DFT results

Compound, Symmetry, Method, Result
Cl3CrK, "Pnma, orthorhombic", DFT (PBE), mass density 2.58 g/cm3; E_compound − E_competing phases 108 meV/atom; E_coh 3.21 eV per atom
LuOs2, Fd-3m, r2SCAN meta-GGA, modulus of rigidity (G) 40 GPa; E-modulus 113 GPa
Cl5FV3, "P-1, triclinic", r2SCAN+U+rVV10, ΔHf -1.8 eV per atom
Ba2KNb3O10, "Amm2, orthorhombic", r2SCAN meta-GGA, calculated energy gap 0.9 eV